r2SCAN+rVV10 run on PtNiSr3O6 (R-3c), F_i^0 center, 44-atom cell finished: total spin moment per cell = 9 μ_B, largest local magnetic moment (spin contribution) = 1.718 μ_B
r2SCAN+rVV10 run on Ruddlesden-Popper dibarium stannate, Ge_O center (next to 1 Sn), 1 in 20 finished: total spin moment per cell = 2 μ_B, largest local magnetic moment (spin contribution) = 0.716 μ_B
DFT (r2SCAN) run on In5P2AsSb2 (F222), Fe_In center (next to 4 Sb), 1 in 15 (remark: doubtful: the moment doesn't fit the electron count, so bands are partly filled on this k-mesh) finished: total spin moment per cell = 3.667 μ_B, largest local magnetic moment (spin contribution) = 3.228 μ_B
HSEsol run on Sr3MnN3 (P63/m), B substituting for N, 1 in 12 finished: total spin moment per cell = 6 μ_B, largest local magnetic moment (spin contribution) = 1.866 μ_B
HSEsol run on Ni5Si (Cmmm), neutral Ni vacancy (site 2 of 3), 36-atom cell (remark: doubtful) finished: total spin moment per cell = 17.2 μ_B
DFT (PBEsol) run on ZnCd2Mg2Te5 (I-4m2), Vac_Zn^0 center, 50-atom cell (remark: doubtful) finished: total spin moment per cell = 0.461 μ_B, largest local magnetic moment (spin contribution) = 0.047 μ_B
TASK run on Ca2SnO4 (Pbam), Mn substituting for Sn, 1 in 8 finished: total spin moment per cell = 3 μ_B, largest local magnetic moment (spin contribution) = 3.198 μ_B
r2SCAN+SOC run on CsCl-type rhodium aluminide, Ru_Al center, 6.25% Ru (remark: doubtful) finished: total spin moment per cell = 3.491 μ_B, largest local magnetic moment (spin contribution) = 2.134 μ_B
DFT (PBEsol) run on VBa2N3 (Cmcm), Va_Ba^0 center, 36-atom cell finished: total spin moment per cell = 2 μ_B, largest local magnetic moment (spin contribution) = 0.249 μ_B
v2-sregTM run on In2Sc3YN6 (P2/m), Vac_Sc^0 center (site 1 of 2), 24-atom cell (remark: doubtful: the moment doesn't fit the electron count, so bands are partly filled on this k-mesh) finished: total spin moment per cell = 2.123 μ_B, largest local magnetic moment (spin contribution) = 0.282 μ_B
DFT (PBEsol) run on CaLiCl3 (R3c), Li_Ca^0 center, 40-atom cell (remark: doubtful: the moment doesn't fit the electron count, so bands are partly filled on this k-mesh) finished: total spin moment per cell = 0.730 μ_B, largest local magnetic moment (spin contribution) = 0.070 μ_B
DFT (r2SCAN) run on Ca6Si2O (P2_1/c), Ti_Ca center (site 1 of 3), 1 in 24 finished: total spin moment per cell = 2 μ_B, largest local magnetic moment (spin contribution) = 1.379 μ_B
DFT (r2SCAN) run on RbMnCl2Br (I4/mcm), neutral Br-on-Mn antisite, 40-atom cell finished: total spin moment per cell = 2 μ_B, largest local magnetic moment (spin contribution) = 4.563 μ_B
DFT (PBEsol) run on Ba3V2O8 (barium orthovanadate) (R-3m), Lu_V center, 1 in 4 finished: total spin moment per cell = 0.000 μ_B
optB86b-vdW run on Cd6S5Se (C222), neutral Cd vacancy (next to 4 S), 24-atom cell (remark: doubtful: the moment doesn't fit the electron count, so bands are partly filled on this k-mesh) finished: total spin moment per cell = 1.476 μ_B, largest local magnetic moment (spin contribution) = 0.173 μ_B
rMGGAC run on 8H-carborundum, In_Si center (site 3 of 4), 12.5% In (remark: doubtful) finished: total spin moment per cell = 0.235 μ_B, largest local magnetic moment (spin contribution) = 0.123 μ_B
DFT (PBEsol) run on TiSi7C8 (P3m1), N_C center (site 4 of 8), 4.17% N (remark: doubtful: the moment doesn't fit the electron count, so bands are partly filled on this k-mesh) finished: total spin moment per cell = 0.823 μ_B, largest local magnetic moment (spin contribution) = 0.085 μ_B
hybrid DFT (HSE06) run on K2TeSe3 (P2_1/c), As_Se center (site 3 of 3), 1 in 12 (remark: doubtful) finished: total spin moment per cell = 0.000 μ_B, largest local magnetic moment (spin contribution) = 0.000 μ_B
DFT (r2SCAN) run on hexagonal digallium trisulfide, Bi_S center (site 3 of 3), 1 in 18 finished: total spin moment per cell = 1 μ_B, largest local magnetic moment (spin contribution) = 0.309 μ_B
HISS run on In2CoSc3 (P4/mmm), Vac_Co^0 center, 24-atom cell (remark: doubtful) finished: total spin moment per cell = 0.288 μ_B
DFT (r2SCAN) run on two-layer pseudowollastonite (CaSiO3) (C2/c), Ga substituting for Si (site 1 of 2), 1 in 6 finished: total spin moment per cell = 1 μ_B, largest local magnetic moment (spin contribution) = 0.251 μ_B
DFT (LDA) run on zircon-type ZrSiO4, Na_Si center, 1 in 6 finished: total spin moment per cell = 3 μ_B, largest local magnetic moment (spin contribution) = 0.794 μ_B
HISS run on TaSe3 (tantalum triselenide) (P2_1/m), Fe_Ta center (site 2 of 2), 1 in 8 finished: total spin moment per cell = 3.429 μ_B, largest local magnetic moment (spin contribution) = 3.777 μ_B
DFT (PBEsol) run on half-Heusler RuVSb (F-43m), Mn_Ru center, 1 in 8 (remark: doubtful) finished: total spin moment per cell = 0.441 μ_B, largest local magnetic moment (spin contribution) = 0.413 μ_B